According to rVV10, monoclinic MnSnSe₄ (space group P2/m) has a formation energy of -0.33 eV per atom. At the GGA-PBEsol level, Mn2GeSe4 (space group I-42m) (remark: not the ground state) shows a formation energy of -0.23 eV per atom. At the GGA-PBEsol level, tetragonal TiNb₄C₄ (space group I4/m) shows a formation energy of -0.72 eV per atom. At the MS-PBEl level, orthorhombic TaWS₄ (space group Pmmn) (remark: doubtful: it includes the strain energy of another functional's geometry) shows a formation energy of -0.82 eV per atom.